According to the study of a defect (r2SCAN, against HSE06's band edges), Rh on Hg's site in Cu2HgIn2S5 (Cm) has a ΔEf of the defect at midgap under optimal growth conditions for its formation of 1.64 eV. According to the study of a defect (r2SCAN+rVV10, against HSE06's band edges), a vanadium dopant on a Sb site in ordered Sb₂Se₂.₂₅S₀.₇₅ (P1̄) has a ΔEf of the defect at midgap under optimal growth conditions for its formation of 1.30 eV. According to the study of a defect (r2SCAN, against HSE06's band edges, with one trapped carrier's self-interaction removed), a Ca dopant on an Y site (Ca_Y) in Mo₄Y₂O₁₅ (P2₁/c) has a ΔEf of the defect at midgap under optimal growth conditions for its formation of 1.25 eV. According to the study of a defect (r2SCAN+rVV10, against HSE06's band edges, with one trapped carrier's self-interaction removed), an Ag dopant on a Mg site (Ag_Mg) in ordered Mg₀.₇₅Hg₀.₂₅Te (P4̄3m) has a ΔEf of the defect at midgap under optimal growth conditions for its formation of 0.53 eV. According to the study of a defect (r2SCAN, against HSE06's band edges), Li at an interstitial site (Liᵢ) in Ag₃PS₄ (Pmn2₁) has a ΔEf of the defect at midgap under optimal growth conditions for its formation of 0.93 eV and an energy to form the interstitial from its elemental reservoir at a mid-gap Fermi level of -1.31 eV. According to the study of a defect (r2SCAN+rVV10, against HSE06's band edges), Ga at an interstitial site (Gaᵢ) in ordered Hg₀.₅Cd₀.₅Se (P4̄m2) has a ΔEf of the defect at midgap under optimal growth conditions for its formation of 0.34 eV and an energy to form the interstitial from its elemental reservoir at a mid-gap Fermi level of -0.74 eV. According to the study of a defect (r2SCAN, against HSE06's band edges), N at an interstitial site (Nᵢ) in SnZrO₄ (Cmmm) has a ΔEf of the defect at midgap under optimal growth conditions for its formation of 5.84 eV and an energy to form the interstitial from its elemental reservoir at a mid-gap Fermi level of 4.81 eV. At the the study of a defect (r2SCAN, against HSE06's band edges) level, a Tl dopant on a Bi site (Tl_Bi) in Bi₂Ba₂O₅ (P2₁/c) shows a ΔEf of the defect at midgap under optimal growth conditions for its formation of 0.60 eV. According to the study of a defect (r2SCAN+rVV10, against HSE06's band edges), a Sb dopant on a Te site (Sb_Te) in ordered Mg₀.₅Zn₀.₅Te (P4̄m2) has a ΔEf of the defect at midgap under optimal growth conditions for its formation of 0.74 eV. At the the study of a defect (r2SCAN, against HSE06's band edges, with one trapped carrier's self-interaction removed) level, a N dopant on an O site (N_O) in W₂InAgO₈ (P2/c) shows a ΔEf of the defect at midgap under optimal growth conditions for its formation of 3.52 eV. At the the study of a defect (r2SCAN, against HSE06's band edges, with one trapped carrier's self-interaction removed) level, Ga on Ge's site in post-perovskite MgGeO3 (Cmcm) shows a ΔEf of the defect at midgap under optimal growth conditions for its formation of 0.42 eV and a formation energy of the defect on its preferred site (Fermi level at midgap, most favourable chemical potentials) of 0.42 eV. At the the study of a defect (r2SCAN, against HSE06's band edges) level, interstitial Li in La3SnO6 (R-3) shows a ΔEf of the defect at midgap under optimal growth conditions for its formation of 0.50 eV and an energy to form the interstitial from its elemental reservoir at a mid-gap Fermi level of -0.98 eV. According to the study of a defect (r2SCAN+rVV10, against HSE06's band edges), Al at an interstitial site (Alᵢ) in ordered InAs₀.₂₅P₀.₇₅ (P4̄3m) has a ΔEf of the defect at midgap under optimal growth conditions for its formation of 2.41 eV and an energy to form the interstitial from its elemental reservoir at a mid-gap Fermi level of 1.65 eV. At the the study of a defect (r2SCAN, against HSE06's band edges) level, Ti on P's site in BeP2 (C2/c) shows a ΔEf of the defect at midgap under optimal growth conditions for its formation of 4.19 eV. According to the study of a defect (r2SCAN+rVV10, against HSE06's band edges, with one trapped carrier's self-interaction removed), a Co dopant on a Ti site (Co_Ti) in Ti₃Pb₂O₈ (C2/m) has a ΔEf of the defect at midgap under optimal growth conditions for its formation of -0.04 eV and a formation energy of the defect on its preferred site (Fermi level at midgap, most favourable chemical potentials) of -0.04 eV. At the the study of a defect (r2SCAN, against HSE06's band edges) level, a Ca dopant on an Al site (Ca_Al) in Al₂CS (I4̄2d) shows a ΔEf of the defect at midgap under optimal growth conditions for its formation of 4.36 eV. According to the study of a defect (r2SCAN, against HSE06's band edges), Li at an interstitial site (Liᵢ) in β-YF₃ has a ΔEf of the defect at midgap under optimal growth conditions for its formation of -1.61 eV and a mid-gap formation enthalpy ΔHf of the Li interstitial (Δμ_Li = 0 relative to the element) of -2.03 eV. According to the study of a defect (r2SCAN, against HSE06's band edges, with one trapped carrier's self-interaction removed), Be on Al's site in wurtzite AlN (P63mc) has a ΔEf of the defect at midgap under optimal growth conditions for its formation of 0.95 eV. At the the study of a defect (r2SCAN, against HSE06's band edges) level, a Ni dopant on a Ga site (Ni_Ga) in Ga₂Ca₂O₅ (Ima2) shows a ΔEf of the defect at midgap under optimal growth conditions for its formation of 0.03 eV and a formation energy of the defect on its preferred site (Fermi level at midgap, most favourable chemical potentials) of 0.03 eV. At the the study of a defect (r2SCAN, against HSE06's band edges) level, interstitial S in Sr2SnO4 (Cmce) shows a ΔEf of the defect at midgap under optimal growth conditions for its formation of 3.32 eV and an energy to form the interstitial from its elemental reservoir at a mid-gap Fermi level of 2.07 eV. At the the study of a defect (r2SCAN+rVV10, against HSE06's band edges) level, a B dopant on a C site (B_C) in AlC₃NS₂Cl₅ (P1̄) shows a ΔEf of the defect at midgap under optimal growth conditions for its formation of 2.06 eV. At the the study of a defect (r2SCAN+rVV10, against HSE06's band edges) level, a Cl dopant on a Se site (Cl_Se) in orthorhombic SiSe₂ shows a ΔEf of the defect at midgap under optimal growth conditions for its formation of 1.56 eV. According to the study of a defect (r2SCAN, against HSE06's band edges), an Ag dopant on an Al site (Ag_Al) in AlZn₂O₂N (Cmc2₁) has a ΔEf of the defect at midgap under optimal growth conditions for its formation of 5.33 eV. At the the study of a defect (r2SCAN, against HSE06's band edges) level, a Cr dopant on an Al site (Cr_Al) in ordered Al₂CSe₀.₅S₀.₅ (I4̄) shows a ΔEf of the defect at midgap under optimal growth conditions for its formation of 1.37 eV and a formation energy of the defect on its preferred site (Fermi level at midgap, most favourable chemical potentials) of 1.37 eV.